CsCl-type HgLu by PET-OMAD-S (machine-learned potential) → formation energy per atom -0.57 eV per atom
GeSiC₂ (P4̄m2) by DFT (PBEsol) → formation energy per atom 0.05 eV per atom